Calculated properties

| Crystal | System | Theory | Remark | Total EI cross section (8 eV) [Å²] | Total EI cross section (10 eV) [Å²] | Total EI cross section (12 eV) [Å²] | Total EI cross section (15 eV) [Å²] | Total EI cross section (20 eV) [Å²] | Total EI cross section (30 eV) [Å²] |
|---|---|---|---|---|---|---|---|---|---|
| gaseous Mo(CO)5(CNMe) | name: pentacarbonyl(methyl isocyanide)molybdenum | binary-encounter-Bethe (BEB) theory on Hartree-Fock orbitals with an ωB97M-V threshold | not checked against measurements; its ionization threshold is unsure; Hartree-Fock's electronic state may differ from DFT's | 0.212 | 1.36 | 2.47 | 3.91 | 7.54 | 15.0 |
| gaseous MoCl(OMe) | name: chloro(methoxo)molybdenum | binary-encounter-Bethe (BEB) theory on Hartree-Fock orbitals with an ωB97M-V threshold | not checked against measurements; Hartree-Fock's electronic state may differ from DFT's | 0.00905 | 0.222 | 0.593 | 2.08 | 4.77 | 8.50 |
| gaseous Mo(O)Me | name: methyloxomolybdenum | binary-encounter-Bethe (BEB) theory on Hartree-Fock orbitals with an ωB97M-V threshold | not checked against measurements; Hartree-Fock's electronic state may differ from DFT's | 0.0375 | 0.295 | 0.694 | 1.61 | 3.67 | 6.39 |
| gaseous Zn(acac) | name: (acetylacetonato)zinc | binary-encounter-Bethe (BEB) theory on Hartree-Fock orbitals with an ωB97M-V threshold | not checked against measurements | 0.119 | 0.602 | 1.25 | 2.36 | 5.26 | 10.1 |
| gaseous Nb(NMe2)3 | name: tris(dimethylamido)niobium | binary-encounter-Bethe (BEB) theory on Hartree-Fock orbitals with an ωB97M-V threshold | not checked against measurements; Hartree-Fock's electronic state may differ from DFT's | 0.466 | 1.33 | 2.64 | 5.19 | 11.1 | 19.8 |
| gaseous Si(OH)(OtBu)2 | name: bis(tert-butoxo)(hydroxo)silicon | binary-encounter-Bethe (BEB) theory on Hartree-Fock orbitals with an ωB97M-V threshold | not checked against measurements | 0.125 | 0.416 | 0.681 | 2.27 | 7.86 | 17.0 |
| gaseous ZrCp2Me | name: bis(cyclopentadienyl)(methyl)zirconium | binary-encounter-Bethe (BEB) theory on Hartree-Fock orbitals with an ωB97M-V threshold | not checked against measurements; Hartree-Fock's electronic state may differ from DFT's | 0.562 | 1.61 | 3.63 | 6.59 | 12.7 | 21.5 |
| gaseous Ga(C5Me5)Me | name: methyl(pentamethylcyclopentadienyl)gallium | binary-encounter-Bethe (BEB) theory on Hartree-Fock orbitals with an ωB97M-V threshold | not checked against measurements | 0.518 | 1.76 | 3.04 | 5.37 | 11.8 | 21.1 |
| gaseous SnCl(NMe2)2 | name: chlorobis(dimethylamido)tin | binary-encounter-Bethe (BEB) theory on Hartree-Fock orbitals with an ωB97M-V threshold | not checked against measurements; its ionization threshold is unsure | 0.0727 | 0.479 | 1.22 | 3.33 | 8.12 | 15.2 |
| gaseous SnMe2(tBu) | name: (tert-butyl)dimethyltin | binary-encounter-Bethe (BEB) theory on Hartree-Fock orbitals with an ωB97M-V threshold | not checked against measurements | 0.233 | 0.768 | 1.67 | 3.45 | 8.28 | 15.0 |
| gaseous WH | name: tungsten monohydride | binary-encounter-Bethe (BEB) theory on Hartree-Fock orbitals with an ωB97M-V threshold | not checked against measurements; its ionization threshold is unsure; Hartree-Fock's electronic state may differ from DFT's | 0.0104 | 0.519 | 1.46 | 2.90 | 4.62 | 6.32 |
| gaseous Ru(CO)3(PH3) | name: tricarbonyl(phosphine)ruthenium | binary-encounter-Bethe (BEB) theory on Hartree-Fock orbitals with an ωB97M-V threshold | not checked against measurements; Hartree-Fock's electronic state may differ from DFT's | 0.0626 | 0.576 | 1.43 | 2.85 | 5.92 | 11.4 |
| gaseous Ru(CNMe) | name: (methyl isocyanide)ruthenium | binary-encounter-Bethe (BEB) theory on Hartree-Fock orbitals with an ωB97M-V threshold | not checked against measurements; Hartree-Fock's electronic state may differ from DFT's | 0.465 | 1.63 | 2.83 | 4.62 | 7.39 | 11.1 |
| gaseous Ga(allyl)Me | name: (allyl)(methyl)gallium | binary-encounter-Bethe (BEB) theory on Hartree-Fock orbitals with an ωB97M-V threshold | not checked against measurements | 0.214 | 0.776 | 1.52 | 2.84 | 5.86 | 10.0 |
| gaseous ZrCl2(NEtMe) | name: dichloro(ethylmethylamido)zirconium | binary-encounter-Bethe (BEB) theory on Hartree-Fock orbitals with an ωB97M-V threshold | not checked against measurements; Hartree-Fock's electronic state may differ from DFT's | 0.185 | 0.516 | 1.01 | 3.07 | 7.68 | 14.1 |
| gaseous IrCp(chd) | name: (1,3-cyclohexadiene)(cyclopentadienyl)iridium | binary-encounter-Bethe (BEB) theory on Hartree-Fock orbitals with an ωB97M-V threshold | not checked against measurements; Hartree-Fock's electronic state may differ from DFT's | 0.202 | 1.04 | 2.69 | 5.88 | 12.2 | 21.6 |